Task: estimate the r²SCAN result for interstitial O in C (Fd-3m).
Answer: Bader charge on O for defect charge state q = 0 -1.38 e

Q: What does GGA-PBEsol give for extra O atom at an interstitial site in an Pt(111)/a-HfO2/Pt(111) sandwich (in the electrode, 2.9 Å from interface 1, 9.9×10¹³ cm⁻²) (remark: one site in one model)?
A: The charge state of the O atom by Bader charge partitioning is -0.75 e.

Task: estimate the GGA-PBEsol result for interstitial O in a stack of monoclinic HfO2(001) sandwiched between TaN(001) electrodes (in the electrode, 3.4 Å from interface 1, 7.5×10¹³ cm⁻²) (remark: one site in one model).
Answer: charge state of the O atom by Bader charge partitioning -1.24 e

Q: What does r²SCAN give for an interstitial oxygen atom in Si2CN4 (No. 41)?
A: The Bader charge on O for defect charge state q = 0 is -1.04 e and the Bader charge on O for defect charge state q = -2 is -1.65 e.

Q: What does r2SCAN+rVV10 give for interstitial O in In4AsP3 (P-43m) (an ordered alloy)?
A: The Bader charge on O for defect charge state q = 0 is -1.48 e.

Q: What does r2SCAN+rVV10 give for a neutral O atom on N's site in clean GaN(10-10) with its in-plane lattice constants changed by −3.0% (1.24 nm² slab cell) (remark: includes a rearrangement of the surface; the reference has a trapped carrier, so it depends on that one's depth)?
A: The Bader charge of the O atom (in the second atomic layer) is -1.35 e.

Task: estimate the GGA-PBEsol result for interstitial O in a stack of amorphous SiO2 between Ru(0001) electrodes with 1.1 more O per nm² (3.5 Å inside the electrode from interface 1, 10.5×10¹³ per cm²) (remark: one site in one model).
Answer: charge state of the O atom by Bader charge partitioning -0.94 e

Q: What does r²SCAN give for O on C's site in 3C-SiC (F-43m)?
A: The Bader charge on O for defect charge state q = +2 is -1.69 e and the Bader charge on O for defect charge state q = +1 is -1.70 e.

Q: What does HSE give for O on N's site in a stack of monoclinic HfO2(010) between TiN(001) electrodes with 3.7 more O per nm² (in the electrode, 4.2 Å from interface 1, coordinated by 6 Ti, 9.4×10¹³ cm⁻²) (remark: one site in one model)?
A: The charge state of the O atom by Bader charge partitioning is -1.50 e.

Q: What does LAK give for interstitial O in a stack of monoclinic HfO2(010) between Mo(110) electrodes with 5.6 more O per nm² (3.3 Å inside the electrode from interface 1, 9.4×10¹³ per cm²) (remark: one site in one model)?
A: The charge state of the O atom by Bader charge partitioning is -1.31 e.

Q: What does r²SCAN give for an interstitial oxygen atom in cubic CdS (No. 216)?
A: The Bader charge on O for defect charge state q = +1 is -1.17 e, the Bader charge on O for defect charge state q = 0 is -1.22 e and the Bader charge on O for defect charge state q = -2 is -1.24 e.

Q: What does HSE give for interstitial O in a stack of monoclinic ZrO2(010) between TiN(001) electrodes (4.1 Å inside the electrode from interface 1, 9.2×10¹³ per cm²) (remark: one site in one model; the defect moves or rebonds away from this site; only metastable here)?
A: The charge state of the O atom by Bader charge partitioning is -1.47 e.